{"formula": "attack of F⁻ in water that cleaves the Si–N bond at the Si(NH2)-NH corner of a Si4(NH)6 cage (a model of silicon nitride with the other corners H-capped)", "case": "3 additional explicit water molecules, 1 M etchant, associative mechanism", "xc": "ωB97M-V/C-PCM//B3LYP-D4", "remark": "this method missed its lab check; ωB97M-V's Si-N barriers are far below those from measured etch rates", "activation free energy at 25 °C (largest rise from the reactants or any earlier minimum) [kJ mol⁻¹]": 59.3, "log10 of the per-bond transition state theory rate in s⁻¹ at 25 °C in 1 M etchant": 2.4}
{"formula": "the aqueous cleavage of the Si-O bond of Si(OH)3-OTi(OH)3 (a cluster model of a silicate of Ti) by acid hydrolysis with H3O⁺", "case": "3 further explicit waters, etchant at 1 mol/L, associative path", "xc": "ωB97M-V/SMD//B3LYP-D4", "remark": "this method missed its lab check; the metal has fewer neighbors than in many solids, so may react far more easily than its film; the metal may hold too few waters; forms with a further bridge, which can be much lower, were left out", "activation free energy at 25 °C (largest rise from the reactants or any earlier minimum) [kJ mol⁻¹]": 65.5, "log10 of the per-bond transition state theory rate in s⁻¹ at 25 °C in 1 M etchant": 1.3}
{"formula": "silicon nitride wet-etch step in which two HF molecules cleave the Si-N bond of the model cluster Si(NH2)3-NH2 in water", "case": "microsolvated by 3 additional H2O, c(preassociated etchant) = 1 mol/L, competing associative path, not the lowest path found", "xc": "LC-ωPBE-D3(BJ)/SMD//B3LYP-D4", "remark": "this method missed its lab check; ωB97M-V's Si-N barriers are far below those from measured etch rates", "activation free energy at 25 °C (largest rise from the reactants or any earlier minimum) [kJ mol⁻¹]": 46.6}
{"formula": "aqueous cleavage of the Si-O bond of SiF3-OPO(OH)2 (a cluster model of phosphosilicate glass) by water (helped by H3PO4)", "case": "3 additional explicit water molecules, 1 M etchant, associative mechanism", "xc": "ωB97M-V/C-PCM//B3LYP-D4", "remark": "this method missed its lab check", "activation free energy at 25 °C (largest rise from the reactants or any earlier minimum) [kJ mol⁻¹]": 28.0, "log10 of the per-bond transition state theory rate in s⁻¹ at 25 °C in 1 M etchant": 7.9}
{"formula": "cleavage of the Ge–O bond by HCl in water for the Ge(OGeH3)(OH)2-OGeH3 cluster model of GeO2", "case": "associative mechanism, 3 additional explicit waters, preformed etchant complex at 1 mol/L", "xc": "r²SCAN-D4/SMD//B3LYP-D4", "remark": "this method missed its lab check", "activation free energy at 25 °C (largest rise from the reactants or any earlier minimum) [kJ mol⁻¹]": 26.8, "log10 k (Eyring, per bond, k in s⁻¹, 25 °C, 1 M preassociated etchant)": 8.1}
{"formula": "Si nitride Si-N bond cleavage by NH2O⁻ (SiF3-N(SiH3)2 cluster, aqueous phase)", "case": "3 additional explicit water molecules, 1 M etchant, associative mechanism", "xc": "r²SCAN-D4/SMD//B3LYP-D4", "remark": "this method missed its lab check; rough, as its top isn't a saddle; ωB97M-V's Si-N barriers are far below those from measured etch rates", "activation free energy at 25 °C (largest rise from the reactants or any earlier minimum) [kJ mol⁻¹]": 283.9, "log10 of the per-bond transition state theory rate in s⁻¹ at 25 °C in 1 M etchant": -36.9}
{"formula": "Si–N bond cleavage in Si(CH3)(NH2)2-NHSiH3 (a cluster model of SiCN) by F⁻ in aqueous solution", "case": "3 additional explicit water molecules, 1 M etchant, associative mechanism", "xc": "LC-ωPBE-D3(BJ)/SMD//B3LYP-D4", "remark": "this method missed its lab check; ωB97M-V's Si-N barriers are far below those from measured etch rates", "activation free energy at 25 °C (largest rise from the reactants or any earlier minimum) [kJ mol⁻¹]": 94.3, "log10 of the per-bond transition state theory rate in s⁻¹ at 25 °C in 1 M etchant": -3.7}
{"formula": "aqueous Si–Ge cleavage reaction between OH⁻ and Si(OSiH3)(GeH3)2-GeH3 (a molecular model of SiGe with a native oxide overlayer)", "case": "3 additional explicit water molecules, 1 M etchant, associative mechanism", "xc": "r²SCAN-D4/SMD//B3LYP-D4", "remark": "this method missed its lab check; rough, as its top isn't a saddle; ωB97M-V's barriers for Ge and SiGe are far above those from measured etch rates", "activation free energy at 25 °C (largest rise from the reactants or any earlier minimum) [kJ mol⁻¹]": 34.0, "log10 of the per-bond transition state theory rate in s⁻¹ at 25 °C in 1 M etchant": 6.8}